We ran HSE06 on Mg3TeSeS in P63mc and found that its theoretical band gap is 1.49 eV.
We ran HSE06 on KNaAl2S4 in P21 and found that its theoretical band gap is 4.63 eV.
When MgZrSe3 in R-3 is calculated with the learned potential PET-MAD, at its own relaxed structure and not DFT's, the volume in a learned potential, at its own relaxed structure is 24.18 Å³ per atom, the formation energy in a learned potential, at its own relaxed structures is -1.483 eV per atom and the energy above rivals in a learned potential, at its own relaxed structures is 52 meV per atom.
We ran r²SCAN+U on VF3 (vanadium(III) fluoride) in Cmcm and found that its magnetic moment is 0.50 μB/atom.
When Be2Al2Se5 in P21 is calculated with r²SCAN+rVV10, the density is 4.07 g/cm³, the energy above competing phases is 19 meV/atom and the cohesive energy is 4.16 eV/atom.
When YMgAl in R-3m is calculated with time-dependent LDA, the main peak of electron energy loss by TDDFT is 12.9 eV.
When BaGd2PdO5 in P4/mbm is calculated with r²SCAN, the shear modulus is 65 GPa and the Young's modulus is 170 GPa.
We ran r²SCAN on BiCoIrO6 in P312 and found that its volume is 12.0 Å³/atom.
When TlCr4VS8 in Cm is calculated with r²SCAN, the volume is 18.7 Å³/atom.
When V3B2O8 in C2/m is calculated with PBE, the magnetic moment is 0.00 μB/atom.
We ran G0W0 with the Bethe-Salpeter equation (from r²SCAN) on CaSO4 (calcium sulfate) in Cmce (remark: estimated for the indirect exciton, with the direct one at 9.00 eV) and found that its theoretical optical gap by G0W0 and the Bethe-Salpeter equation is 8.70 eV.
We ran r²SCAN on RbLi2YF6 in Pmma and found that its volume is 13.4 Å³/atom.
When CsBaInSe3 in Cmcm is calculated with PBE, the volume is 40.6 Å³/atom.
We ran DD-r²SCANH with spin-orbit coupling on MgIn2Se4 (magnesium indium selenide) in R-3m and found that its excess of the least direct gap over the band gap by DD-r2SCANH is 0.00 eV.
We ran HSE06 on Li3NbS4 in P-43m and found that its theoretical band gap is 3.79 eV.
We ran PBE on LiSr2AlSi2 in P-4m2 and found that its formation energy is -0.41 eV/atom.